Relaxed structures from a DFT study of Cr on Si's site at the Si core of the basal 30° Shockley partial in SiC (P63mc)

They can include metastable forms and reference structures, such as a clean host or a free molecule. Learned potentials proposed many of the starting structures, and made any amorphous part.

The defect in the dipole's cell (C448CrSi447, net moment 2 μB), relaxed in r2SCAN:
896
Lattice="19.1785 -20.1684 -0.681 18.2296 20.1684 0.7312 0 0 12.3107" pbc="T T T"
Si 11.869 0.264 0.046
Si 20.818 -2.2 0.132
C 15.396 -0.33 0.086
C 17.269 -17.956 0.19
Si 20.834 -17.333 0.194
C 20.887 -15.442 0.248
C 20.897 -5.353 0.241
Si 19.105 -4.729 0.228
C 19.053 -2.834 0.158
C 24.434 -2.799 0.185
Si 15.492 -2.219 0.193
Si 26.214 -2.143 0.199
C 15.552 -15.433 0.286
Si 19.113 -14.809 0.259
C 19.141 -12.913 0.29
C 24.501 -12.928 0.312
Si 15.584 -12.288 0.325
Si 20.925 -12.29 0.29
C 15.592 -10.403 0.325
C 20.932 -10.398 0.301
Si 17.369 -9.772 0.301
Si 22.714 -9.764 0.322
C 17.362 -7.879 0.283
C 22.706 -7.862 0.315
Si 15.582 -7.261 0.298
Si 20.918 -7.245 0.282
C 15.562 -5.375 0.271
Si 13.782 -4.756 0.311
Si 24.473 -4.698 0.276
C 13.742 -2.863 0.275
Si 10.25 -2.318 0.336
C 13.805 -12.903 0.365
C 10.257 -10.39 0.427
C 26.287 -10.405 0.382
Si 12.037 -9.774 0.376
Si 28.07 -9.771 0.448
C 12.033 -7.892 0.356
Si 10.253 -7.285 0.417
Si 26.283 -7.217 0.39
C 10.249 -5.413 0.421
C 26.278 -5.307 0.356
C 28.066 -7.859 0.474
Si 8.479 -4.785 0.495
Si 29.889 -4.697 0.538
C 8.486 -2.906 0.534
C 31.668 -5.348 0.593
C 29.923 -2.786 0.594
Si 4.997 -2.222 0.649
Si 8.667 0.247 0.59
C 3.219 -2.845 0.664
Si 31.744 -2.181 0.682
C 5.073 -0.328 0.747
C 31.889 -0.299 0.827
Si 3.324 0.312 0.775
Si 35.416 0.322 0.834
Cr 30.018 0.293 0.915
C 3.425 2.202 0.872
Si 7.05 2.786 0.936
C 8.848 2.114 0.988
C 30.2 2.283 1.043
Si 33.738 2.846 0.961
C 7.09 4.684 0.994
Si 5.303 5.337 0.963
Si 7.111 7.859 1.039
Si 28.482 2.979 1.147
Si 10.698 5.295 1.121
Si 32.016 5.374 1.071
C 10.69 7.21 1.122
C 28.484 4.836 1.166
Si 26.707 5.425 1.242
C 26.706 7.301 1.232
Si 12.473 7.852 1.204
Si 28.487 7.905 1.173
C 12.464 9.752 1.214
Si 24.926 10.4 1.227
C 24.928 12.281 1.222
Si 12.47 12.923 1.245
C 24.997 2.256 1.317
C 12.498 4.683 1.257
C 23.182 4.754 1.322
Si 16.078 5.349 1.327
Si 21.404 5.373 1.342
C 16.053 7.245 1.282
C 21.384 7.265 1.309
Si 17.828 7.876 1.303
Si 23.153 7.897 1.284
C 17.818 9.765 1.291
C 23.149 9.777 1.265
Si 14.248 10.389 1.26
Si 19.596 10.399 1.291
C 14.251 12.291 1.279
C 19.602 12.293 1.298
Si 17.826 12.915 1.306
Si 23.158 12.909 1.269
C 17.851 14.805 1.337
C 23.173 14.792 1.299
Si 16.079 15.44 1.335
Si 21.409 15.431 1.335
Si 25.067 0.358 1.441
C 14.342 2.189 1.422
C 19.707 2.215 1.428
Si 12.525 2.785 1.353
Si 17.919 2.837 1.426
Si 23.222 2.867 1.372
C 17.866 4.726 1.358
C 16.128 17.335 1.396
Si 17.919 17.965 1.414
C 23.341 -0.297 1.526
Si 19.808 0.32 1.534
C 18 19.86 1.493
C 18.06 -0.322 1.574
Si 14.453 0.298 1.6
C 19.931 -17.959 1.718
Si 18.166 -17.328 1.737
C 16.394 -2.846 1.731
C 21.73 -2.823 1.694
Si 18.151 -2.21 1.685
Si 23.501 -2.182 1.688
C 12.664 -0.352 1.693
C 18.215 -15.439 1.792
Si 16.446 -14.805 1.824
Si 21.792 -14.816 1.796
C 21.819 -12.917 1.827
Si 18.252 -12.29 1.834
Si 23.606 -12.295 1.849
C 18.26 -10.401 1.839
Si 20.038 -9.768 1.837
C 14.694 -7.88 1.846
C 20.03 -7.872 1.823
Si 18.248 -7.253 1.815
C 18.226 -5.365 1.779
C 23.581 -5.335 1.817
Si 16.441 -4.739 1.792
Si 21.781 -4.718 1.774
C 27.199 -2.732 1.815
Si 12.829 -2.234 1.806
C 16.471 -12.912 1.854
Si 12.924 -12.274 1.914
C 12.928 -10.397 1.906
C 23.609 -10.398 1.867
Si 14.702 -9.771 1.866
Si 25.393 -9.763 1.912
C 25.387 -7.851 1.918
Si 12.913 -7.266 1.883
Si 23.597 -7.232 1.859
C 12.894 -5.379 1.866
Si 11.113 -4.758 1.943
Si 27.187 -4.663 1.901
C 11.067 -2.832 1.95
Si 9.364 -9.774 1.975
C 9.362 -7.898 1.961
Si 7.589 -7.276 2.021
Si 28.965 -7.227 2.03
C 7.597 -5.4 2.044
C 28.974 -5.319 2.048
Si 5.838 -4.75 2.104
Si 7.664 -2.259 2.116
Si 32.579 -4.721 2.155
C 5.875 -2.856 2.162
C 32.626 -2.823 2.221
Si 2.346 -2.209 2.213
Si 29.036 -2.179 2.158
C 7.826 -0.368 2.194
Si 34.426 -2.197 2.261
C 2.418 -0.314 2.291
Si 0.665 0.319 2.313
Si 6.025 0.287 2.275
C 34.513 -0.302 2.362
Si 32.746 0.339 2.395
Si 27.644 0.552 2.385
C 6.125 2.174 2.443
Si 4.343 2.819 2.428
C 32.846 2.225 2.499
C 4.394 4.712 2.486
C 29.211 -0.341 2.578
Si 9.781 2.726 2.618
Si 31.094 2.867 2.573
C 9.792 4.644 2.624
C 31.127 4.758 2.621
Si 8.001 5.308 2.558
C 8.008 7.22 2.583
C 27.614 2.37 2.706
Si 29.37 5.421 2.696
C 29.376 7.298 2.704
Si 9.793 7.848 2.651
C 9.787 9.753 2.677
Si 11.569 10.391 2.743
Si 25.848 2.921 2.827
C 25.826 4.793 2.799
Si 13.396 5.328 2.798
Si 24.053 5.398 2.846
C 13.376 7.23 2.759
C 18.721 7.255 2.849
C 24.042 7.283 2.821
Si 15.154 7.865 2.809
Si 20.493 7.885 2.845
Si 25.817 7.905 2.778
C 15.144 9.758 2.804
C 20.486 9.77 2.829
C 25.815 9.779 2.759
Si 16.925 10.394 2.827
Si 22.262 10.403 2.809
C 11.569 12.299 2.769
C 16.931 12.291 2.84
C 22.267 12.291 2.81
Si 15.151 12.916 2.828
Si 20.494 12.915 2.838
C 11.607 2.135 2.895
C 22.357 2.23 2.931
Si 15.24 2.823 2.949
C 15.192 4.713 2.866
C 20.528 4.736 2.893
Si 18.746 5.361 2.889
C 15.176 14.808 2.859
C 20.515 14.802 2.868
Si 18.748 15.436 2.885
C 18.793 17.33 2.942
C 26.047 -0.245 2.979
Si 22.446 0.335 3.047
C 17.039 2.205 2.975
Si 20.577 2.848 2.953
C 15.405 -0.335 3.131
C 20.7 -0.312 3.093
Si 17.151 0.31 3.088
C 19.05 -2.834 3.238
Si 20.815 -2.199 3.213
C 17.27 -17.956 3.268
Si 20.836 -17.333 3.269
C 20.888 -15.442 3.325
Si 19.113 -14.809 3.336
C 15.563 -5.376 3.345
C 20.896 -5.354 3.32
Si 19.104 -4.729 3.307
C 13.743 -2.867 3.332
C 24.447 -2.787 3.261
Si 15.492 -2.223 3.257
Si 26.234 -2.119 3.278
Si 11.793 0.254 3.294
C 15.554 -15.432 3.364
C 13.807 -12.9 3.443
C 19.141 -12.913 3.367
C 24.499 -12.925 3.39
Si 15.586 -12.287 3.401
Si 20.925 -12.29 3.367
C 15.593 -10.402 3.399
C 20.932 -10.399 3.379
Si 17.369 -9.772 3.378
Si 22.713 -9.765 3.399
C 12.033 -7.892 3.433
C 17.362 -7.879 3.359
C 22.705 -7.863 3.393
Si 15.583 -7.261 3.375
Si 20.918 -7.245 3.36
C 26.281 -5.303 3.433
Si 13.783 -4.758 3.383
Si 24.478 -4.691 3.354
C 10.256 -10.388 3.505
C 26.288 -10.405 3.46
Si 12.037 -9.774 3.452
Si 28.07 -9.771 3.526
Si 10.253 -7.287 3.485
Si 26.284 -7.215 3.466
C 10.248 -5.416 3.491
C 28.066 -7.858 3.551
Si 8.476 -4.791 3.583
Si 29.896 -4.708 3.625
C 8.474 -2.917 3.645
Si 10.229 -2.317 3.597
C 31.673 -5.355 3.671
C 3.219 -2.844 3.735
C 29.941 -2.816 3.696
Si 4.999 -2.222 3.718
Si 31.749 -2.187 3.771
C 5.082 -0.327 3.79
Si 3.328 0.311 3.832
Si 8.594 0.262 3.84
C 31.862 -0.293 3.935
Si 35.421 0.323 3.911
C 3.427 2.201 3.946
Si 30.113 0.358 4.035
Si 7.036 2.802 4.021
Si 33.741 2.849 4.038
Si 5.299 5.342 4.041
C 8.812 2.138 4.084
C 30.206 2.244 4.118
C 7.082 4.694 4.074
Si 32.02 5.379 4.15
Si 7.111 7.858 4.116
C 10.218 -0.507 4.158
Si 28.475 2.929 4.232
C 28.486 4.803 4.246
Si 10.7 5.296 4.195
C 10.691 7.21 4.198
C 12.504 4.687 4.328
Si 26.712 5.416 4.32
C 26.709 7.296 4.31
Si 12.473 7.851 4.281
Si 28.487 7.908 4.251
C 12.465 9.752 4.291
C 23.149 9.777 4.343
Si 14.249 10.388 4.337
Si 24.926 10.401 4.305
C 24.929 12.282 4.299
Si 12.473 12.92 4.323
Si 23.158 12.909 4.344
C 24.998 2.262 4.392
Si 12.538 2.795 4.424
Si 23.224 2.866 4.448
C 17.865 4.724 4.436
C 23.182 4.754 4.4
Si 16.076 5.348 4.405
Si 21.404 5.373 4.42
C 16.052 7.244 4.36
C 21.384 7.265 4.386
Si 17.828 7.875 4.381
Si 23.154 7.897 4.361
C 17.818 9.765 4.368
Si 19.596 10.399 4.369
C 14.253 12.289 4.357
C 19.603 12.292 4.376
Si 17.827 12.915 4.384
C 17.851 14.805 4.415
C 23.173 14.792 4.372
Si 16.08 15.439 4.412
Si 21.409 15.431 4.41
Si 25.113 0.372 4.498
C 14.358 2.191 4.494
C 19.705 2.215 4.507
Si 17.916 2.835 4.505
C 16.13 17.334 4.472
Si 17.92 17.964 4.491
C 23.364 -0.289 4.586
Si 19.798 0.32 4.615
C 18.002 19.859 4.571
C 18.043 -0.32 4.655
Si 14.538 0.297 4.662
C 19.934 -17.96 4.796
Si 18.168 -17.329 4.815
C 16.383 -2.843 4.81
C 21.734 -2.82 4.769
Si 18.144 -2.209 4.763
Si 23.505 -2.174 4.761
C 12.848 -0.367 4.75
C 18.216 -15.439 4.87
Si 16.447 -14.804 4.902
Si 21.789 -14.812 4.874
C 16.471 -12.911 4.933
C 21.817 -12.914 4.905
Si 18.252 -12.289 4.911
Si 23.606 -12.295 4.927
C 18.259 -10.401 4.916
C 23.609 -10.398 4.945
Si 14.707 -9.776 4.944
Si 20.038 -9.768 4.915
C 14.705 -7.893 4.924
C 20.029 -7.872 4.901
Si 18.246 -7.253 4.893
Si 23.597 -7.232 4.935
C 12.928 -5.418 4.944
C 18.222 -5.364 4.857
C 23.582 -5.336 4.891
Si 16.436 -4.738 4.87
Si 21.784 -4.717 4.85
C 27.199 -2.731 4.893
Si 12.874 -2.261 4.88
Si 12.925 -12.273 4.992
C 12.928 -10.395 4.984
Si 25.393 -9.762 4.989
C 9.364 -7.89 5.04
C 25.387 -7.85 4.995
Si 12.93 -7.286 4.96
Si 11.154 -4.838 5.017
Si 27.189 -4.66 4.978
C 11.168 -3.008 5.019
Si 9.365 -9.77 5.053
Si 7.588 -7.278 5.101
Si 28.964 -7.23 5.109
C 7.589 -5.405 5.124
C 28.972 -5.327 5.126
Si 5.828 -4.756 5.182
Si 32.583 -4.725 5.233
C 5.843 -2.87 5.241
Si 7.601 -2.251 5.198
Si 29.026 -2.148 5.22
C 32.638 -2.83 5.299
Si 2.353 -2.209 5.291
Si 34.434 -2.201 5.339
C 7.614 -0.358 5.294
C 2.438 -0.314 5.367
C 34.531 -0.306 5.437
Si 0.675 0.317 5.39
Si 5.928 0.303 5.367
C 29.167 -0.264 5.534
Si 32.78 0.332 5.469
C 6.101 2.188 5.523
Si 4.333 2.831 5.508
C 32.851 2.222 5.573
Si 31.1 2.868 5.645
C 4.388 4.72 5.564
Si 8.003 5.309 5.634
Si 9.8 2.739 5.686
C 9.797 4.652 5.701
C 31.128 4.755 5.694
C 8.008 7.22 5.661
Si 9.793 7.847 5.728
C 27.592 2.372 5.78
Si 29.373 5.421 5.765
C 13.374 7.228 5.837
C 29.378 7.297 5.778
C 9.787 9.753 5.754
C 25.816 9.78 5.836
Si 11.569 10.39 5.821
C 11.569 12.297 5.847
C 10.244 -0.516 5.899
Si 25.839 2.929 5.902
C 15.19 4.712 5.947
C 25.822 4.798 5.879
Si 13.394 5.325 5.879
Si 24.052 5.401 5.923
C 18.722 7.255 5.927
C 24.042 7.284 5.898
Si 15.154 7.864 5.887
Si 20.494 7.884 5.923
Si 25.818 7.905 5.854
C 15.144 9.757 5.882
C 20.486 9.77 5.906
Si 16.925 10.393 5.905
Si 22.262 10.403 5.886
C 16.932 12.29 5.918
C 22.268 12.292 5.888
Si 15.153 12.914 5.906
Si 20.495 12.915 5.915
C 15.179 14.806 5.936
C 20.517 14.802 5.946
C 25.95 -0.286 6.044
C 11.638 2.153 5.955
C 22.361 2.229 6.009
Si 15.236 2.822 6.03
Si 20.58 2.847 6.03
C 20.529 4.735 5.971
Si 18.747 5.36 5.967
Si 18.749 15.437 5.963
C 18.797 17.331 6.02
Si 22.459 0.335 6.115
Si 27.592 0.553 6.147
C 17.036 2.206 6.057
C 15.397 -0.33 6.242
C 20.71 -0.312 6.166
Si 11.869 0.264 6.201
Si 17.147 0.311 6.186
C 17.271 -17.957 6.345
Si 20.835 -17.333 6.349
C 19.052 -2.834 6.313
C 24.432 -2.801 6.338
Si 15.492 -2.219 6.348
Si 20.818 -2.2 6.288
Si 26.209 -2.139 6.349
C 15.553 -15.433 6.441
C 20.887 -15.442 6.403
Si 19.114 -14.809 6.414
C 19.141 -12.913 6.445
Si 20.925 -12.29 6.446
C 17.362 -7.879 6.439
Si 20.918 -7.245 6.437
C 15.562 -5.375 6.426
C 20.896 -5.354 6.396
Si 19.105 -4.729 6.383
Si 24.473 -4.698 6.431
C 13.742 -2.863 6.43
C 13.806 -12.902 6.521
C 24.501 -12.928 6.468
Si 15.585 -12.287 6.48
C 15.593 -10.403 6.48
C 20.932 -10.398 6.456
C 26.287 -10.406 6.537
Si 12.037 -9.774 6.531
Si 17.369 -9.772 6.457
Si 22.713 -9.764 6.477
C 12.033 -7.892 6.511
C 22.705 -7.862 6.47
Si 15.582 -7.261 6.453
Si 26.284 -7.215 6.544
C 26.28 -5.302 6.51
Si 13.782 -4.756 6.466
Si 10.249 -2.318 6.491
C 10.257 -10.39 6.583
Si 28.07 -9.772 6.603
C 28.065 -7.86 6.629
Si 10.253 -7.285 6.572
C 10.249 -5.413 6.576
C 31.673 -5.354 6.748
Si 8.479 -4.785 6.65
Si 29.895 -4.703 6.694
C 8.486 -2.906 6.689
Si 8.667 0.247 6.746
C 3.219 -2.845 6.819
C 29.942 -2.807 6.751
Si 4.997 -2.222 6.804
Si 31.755 -2.193 6.84
C 5.073 -0.328 6.902
Si 3.324 0.312 6.93
C 31.887 -0.298 6.988
Si 35.424 0.321 6.989
C 3.425 2.202 7.027
Si 30.152 0.345 7.063
C 8.848 2.114 7.143
Si 7.05 2.786 7.092
Si 33.742 2.846 7.116
C 7.09 4.684 7.149
Si 5.303 5.337 7.118
C 30.206 2.244 7.183
Si 32.019 5.376 7.227
Si 7.111 7.858 7.194
Si 28.483 2.97 7.3
C 28.492 4.827 7.32
Si 10.698 5.295 7.276
C 10.69 7.21 7.277
Si 28.488 7.905 7.328
C 12.498 4.683 7.413
Si 26.711 5.42 7.397
C 16.053 7.245 7.438
C 26.709 7.298 7.387
Si 12.473 7.851 7.359
Si 23.154 7.897 7.44
C 12.465 9.752 7.369
C 17.818 9.765 7.446
C 23.149 9.776 7.421
Si 14.249 10.388 7.415
Si 19.596 10.399 7.447
Si 24.926 10.399 7.383
C 14.253 12.289 7.435
C 24.928 12.281 7.378
Si 12.472 12.92 7.4
Si 23.158 12.909 7.424
C 25.001 2.251 7.473
Si 12.525 2.785 7.508
Si 23.226 2.864 7.528
C 17.866 4.725 7.513
C 23.183 4.752 7.478
Si 16.078 5.349 7.482
Si 21.405 5.372 7.498
C 21.384 7.264 7.464
Si 17.828 7.875 7.459
C 19.603 12.292 7.453
Si 17.827 12.915 7.462
C 17.852 14.804 7.492
C 23.173 14.791 7.455
Si 16.081 15.438 7.491
Si 21.409 15.431 7.49
Si 25.078 0.351 7.595
C 14.342 2.189 7.577
C 19.708 2.215 7.584
Si 17.919 2.836 7.582
C 16.132 17.333 7.552
Si 17.922 17.964 7.569
C 18.004 19.859 7.648
C 18.062 -0.322 7.73
C 23.346 -0.298 7.683
Si 19.81 0.32 7.691
C 21.73 -2.823 7.849
Si 18.151 -2.21 7.841
Si 23.501 -2.183 7.843
C 12.664 -0.352 7.849
Si 14.453 0.298 7.755
C 19.931 -17.959 7.874
Si 18.167 -17.328 7.893
C 18.216 -15.439 7.948
C 18.226 -5.365 7.935
Si 16.442 -4.739 7.947
Si 21.781 -4.719 7.929
C 16.395 -2.846 7.887
Si 16.447 -14.805 7.979
Si 21.792 -14.816 7.951
C 16.471 -12.912 8.01
C 21.818 -12.917 7.982
Si 18.252 -12.29 7.989
Si 23.606 -12.295 8.004
C 18.26 -10.401 7.994
C 23.609 -10.398 8.022
Si 14.702 -9.771 8.022
Si 20.038 -9.768 7.992
C 14.694 -7.88 8.001
C 20.03 -7.872 7.978
Si 12.913 -7.266 8.038
Si 18.248 -7.253 7.971
Si 23.597 -7.232 8.014
C 12.894 -5.379 8.022
C 23.581 -5.337 7.972
C 27.206 -2.725 7.966
Si 12.829 -2.234 7.962
Si 12.924 -12.275 8.07
C 12.928 -10.397 8.062
Si 9.364 -9.774 8.13
Si 25.393 -9.763 8.066
C 9.362 -7.899 8.117
C 25.386 -7.852 8.071
Si 11.114 -4.758 8.098
Si 27.19 -4.659 8.055
C 11.067 -2.832 8.105
Si 7.589 -7.276 8.177
Si 28.964 -7.229 8.185
C 7.597 -5.401 8.199
C 28.974 -5.325 8.199
Si 5.837 -4.75 8.259
Si 32.581 -4.725 8.311
C 5.875 -2.856 8.317
Si 7.664 -2.259 8.271
Si 29.054 -2.163 8.287
C 7.826 -0.368 8.349
C 32.632 -2.828 8.378
Si 2.347 -2.209 8.369
Si 34.432 -2.202 8.418
C 2.42 -0.314 8.447
Si 6.024 0.287 8.431
C 34.525 -0.307 8.516
Si 0.667 0.319 8.469
Si 27.642 0.546 8.506
C 29.283 -0.297 8.587
Si 32.769 0.328 8.552
C 6.125 2.174 8.598
Si 4.343 2.819 8.583
C 4.394 4.712 8.641
C 32.848 2.219 8.65
Si 31.096 2.862 8.724
Si 8.001 5.308 8.713
C 8.008 7.22 8.738
Si 9.781 2.726 8.774
C 9.791 4.644 8.779
C 31.127 4.751 8.771
Si 9.793 7.847 8.806
C 9.787 9.753 8.832
C 27.624 2.366 8.863
Si 29.372 5.419 8.851
C 13.376 7.23 8.914
C 29.377 7.296 8.859
Si 25.818 7.903 8.933
C 25.815 9.777 8.914
Si 11.569 10.39 8.898
C 11.569 12.297 8.924
Si 25.856 2.917 8.981
C 15.192 4.713 9.022
C 20.528 4.735 9.049
C 25.829 4.79 8.954
Si 13.396 5.328 8.954
Si 18.746 5.36 9.045
Si 24.056 5.396 9.001
C 18.721 7.255 9.005
C 24.044 7.282 8.976
Si 15.155 7.865 8.964
Si 20.494 7.884 9.001
C 15.144 9.758 8.96
C 20.486 9.77 8.984
Si 16.925 10.394 8.983
Si 22.262 10.402 8.964
C 16.932 12.29 8.996
C 22.267 12.29 8.965
Si 15.152 12.914 8.983
Si 20.495 12.915 8.993
C 15.178 14.806 9.014
C 20.516 14.801 9.024
Si 18.748 15.436 9.041
C 11.608 2.135 9.05
C 17.039 2.205 9.13
C 22.359 2.229 9.087
Si 15.24 2.823 9.105
Si 20.579 2.847 9.108
C 18.794 17.33 9.098
C 26.06 -0.251 9.151
Si 17.151 0.31 9.244
Si 22.453 0.335 9.204
C 15.405 -0.334 9.286
C 20.705 -0.312 9.25
C 17.271 -17.956 9.422
Si 20.836 -17.333 9.425
C 19.052 -2.834 9.394
C 24.446 -2.79 9.413
Si 15.492 -2.223 9.413
Si 20.816 -2.2 9.368
Si 26.234 -2.125 9.432
Si 11.792 0.254 9.45
C 15.554 -15.433 9.518
C 20.888 -15.443 9.48
Si 19.113 -14.809 9.492
C 19.141 -12.914 9.523
C 24.499 -12.925 9.545
Si 20.925 -12.29 9.523
C 20.932 -10.399 9.534
Si 17.369 -9.772 9.534
C 17.362 -7.879 9.515
C 22.705 -7.863 9.549
Si 15.583 -7.261 9.531
Si 20.918 -7.245 9.516
C 15.563 -5.376 9.501
C 20.896 -5.354 9.475
Si 13.783 -4.758 9.539
Si 19.105 -4.729 9.462
Si 24.478 -4.693 9.507
C 13.743 -2.867 9.487
C 13.807 -12.903 9.597
Si 15.585 -12.288 9.556
C 15.593 -10.403 9.555
C 26.287 -10.406 9.615
Si 12.037 -9.774 9.607
Si 22.713 -9.765 9.555
C 12.033 -7.892 9.588
Si 10.252 -7.287 9.64
Si 26.284 -7.217 9.619
C 10.248 -5.416 9.646
C 26.279 -5.307 9.583
C 10.256 -10.389 9.661
Si 28.07 -9.771 9.681
C 28.066 -7.859 9.706
Si 8.476 -4.791 9.739
C 31.672 -5.355 9.826
Si 29.893 -4.71 9.771
C 8.474 -2.917 9.8
C 29.935 -2.819 9.831
Si 10.229 -2.317 9.752
C 3.219 -2.844 9.891
Si 4.999 -2.222 9.873
Si 31.746 -2.19 9.922
C 5.082 -0.327 9.946
Si 3.328 0.311 9.988
Si 8.594 0.262 9.995
C 31.867 -0.297 10.077
Si 30.113 0.347 10.136
Si 35.424 0.322 10.067
C 3.428 2.201 10.102
C 8.812 2.138 10.239
Si 7.036 2.802 10.177
Si 33.741 2.847 10.194
C 7.082 4.694 10.229
Si 5.299 5.342 10.196
C 10.218 -0.507 10.314
C 30.209 2.236 10.265
Si 32.019 5.374 10.304
Si 7.111 7.858 10.271
Si 28.481 2.928 10.385
C 28.488 4.803 10.401
Si 10.7 5.296 10.35
C 10.691 7.21 10.354
Si 12.473 7.851 10.437
Si 28.488 7.907 10.406
C 12.465 9.752 10.447
C 25.002 2.262 10.547
C 12.504 4.687 10.484
Si 26.714 5.415 10.475
C 16.052 7.244 10.516
C 21.384 7.265 10.542
C 26.71 7.295 10.465
Si 17.828 7.875 10.536
Si 23.154 7.897 10.516
C 17.818 9.765 10.524
C 23.149 9.777 10.498
Si 14.249 10.388 10.492
Si 19.596 10.399 10.524
Si 24.926 10.4 10.459
C 14.253 12.289 10.512
C 19.603 12.292 10.531
C 24.929 12.282 10.454
Si 12.472 12.92 10.478
Si 17.827 12.915 10.54
Si 23.158 12.909 10.499
C 23.173 14.792 10.527
C 14.358 2.191 10.649
Si 12.538 2.795 10.58
Si 23.227 2.866 10.603
C 17.865 4.724 10.591
C 23.183 4.753 10.555
Si 16.076 5.348 10.56
Si 21.405 5.373 10.575
C 17.851 14.804 10.571
Si 16.08 15.438 10.569
Si 21.409 15.431 10.566
C 16.131 17.333 10.63
Si 17.921 17.964 10.648
C 23.376 -0.29 10.749
Si 25.127 0.372 10.661
C 19.705 2.215 10.662
Si 17.916 2.835 10.66
C 18.004 19.859 10.727
C 18.043 -0.32 10.81
Si 14.538 0.297 10.817
Si 19.799 0.32 10.77
C 21.736 -2.82 10.925
Si 18.144 -2.209 10.919
Si 23.509 -2.176 10.916
C 12.848 -0.367 10.905
C 19.933 -17.96 10.951
Si 18.167 -17.33 10.971
C 18.216 -15.439 11.026
Si 21.789 -14.812 11.03
Si 18.246 -7.253 11.048
C 18.222 -5.364 11.013
C 23.583 -5.336 11.047
Si 16.436 -4.738 11.025
Si 21.784 -4.717 11.006
C 16.384 -2.843 10.965
C 27.181 -2.753 11.045
Si 12.874 -2.261 11.036
Si 16.446 -14.805 11.057
C 16.47 -12.911 11.088
C 21.817 -12.914 11.06
Si 12.924 -12.274 11.147
Si 18.251 -12.29 11.067
Si 23.606 -12.295 11.083
C 12.928 -10.396 11.139
C 18.259 -10.401 11.072
C 23.609 -10.398 11.101
Si 14.707 -9.777 11.099
Si 20.038 -9.768 11.07
Si 25.393 -9.762 11.144
C 14.705 -7.893 11.079
C 20.029 -7.872 11.056
C 25.387 -7.851 11.15
Si 12.93 -7.286 11.116
Si 23.598 -7.232 11.09
C 12.928 -5.419 11.099
Si 27.18 -4.671 11.132
Si 9.365 -9.77 11.208
C 9.364 -7.89 11.195
Si 11.154 -4.838 11.172
C 11.168 -3.008 11.174
Si 7.588 -7.278 11.256
Si 28.964 -7.229 11.264
C 7.589 -5.405 11.28
C 28.97 -5.324 11.279
Si 5.828 -4.756 11.337
Si 28.998 -2.172 11.336
Si 32.58 -4.723 11.388
C 5.843 -2.87 11.397
Si 7.601 -2.251 11.353
Si 2.353 -2.209 11.447
C 7.614 -0.358 11.449
C 32.631 -2.828 11.453
Si 34.429 -2.198 11.494
C 2.437 -0.313 11.523
C 29.095 -0.31 11.538
Si 0.674 0.317 11.547
Si 5.928 0.303 11.522
C 34.527 -0.304 11.589
Si 32.767 0.334 11.623
C 6.101 2.188 11.679
C 32.851 2.222 11.727
Si 4.333 2.831 11.663
C 4.388 4.72 11.719
Si 9.8 2.739 11.841
Si 31.096 2.852 11.804
C 31.127 4.75 11.847
Si 8.003 5.309 11.79
C 8.008 7.22 11.816
C 27.595 2.377 11.937
C 9.797 4.652 11.856
Si 29.373 5.42 11.921
C 29.377 7.297 11.934
Si 9.793 7.847 11.884
C 9.787 9.753 11.91
C 25.822 4.799 12.034
Si 13.394 5.325 12.034
C 13.374 7.228 11.993
Si 15.154 7.864 12.043
Si 25.817 7.906 12.009
C 15.143 9.758 12.038
C 25.816 9.78 11.991
Si 11.569 10.39 11.976
Si 22.262 10.403 12.041
C 11.568 12.298 12.002
C 22.268 12.292 12.043
C 10.244 -0.516 12.054
C 11.638 2.153 12.11
Si 25.839 2.93 12.057
C 15.19 4.712 12.103
C 20.529 4.735 12.126
Si 18.747 5.36 12.122
Si 24.051 5.401 12.078
C 18.722 7.255 12.082
C 24.042 7.285 12.053
Si 20.494 7.885 12.078
C 20.486 9.771 12.062
Si 16.925 10.394 12.06
C 16.931 12.29 12.073
Si 15.152 12.915 12.061
Si 20.495 12.915 12.071
C 15.176 14.807 12.092
C 20.517 14.803 12.101
Si 18.749 15.437 12.119
C 25.973 -0.278 12.23
C 17.036 2.206 12.212
C 22.361 2.23 12.163
Si 15.236 2.822 12.185
Si 20.579 2.847 12.185
C 18.797 17.331 12.176
C 20.709 -0.312 12.32
Si 17.146 0.311 12.341
Si 22.459 0.335 12.27
Si 27.629 0.557 12.258
